Simulation summary

According to r2SCAN+D3(BJ), 1T-TiSe2 (at p = 3 GPa) has a lowest zone-center optical phonon frequency (negative if imaginary) of 151.3 1/cm.

At the DFT (PBEsol) level, NaSr2SiI [P4mm] (ε_[001] = -2%, uniaxial) shows a lowest zone-center optical phonon frequency (negative if imaginary) of 40.97 1/cm.

According to MACE-MPA-0 (machine-learned potential), Cu2Zn3O5 [R3m] has a lowest zone-center optical phonon frequency (negative if imaginary) of 39.03 1/cm.

At the revPBE level, MgAgAs-type HfNiSn shows a lowest zone-center optical phonon frequency (negative if imaginary) of 162.8 1/cm.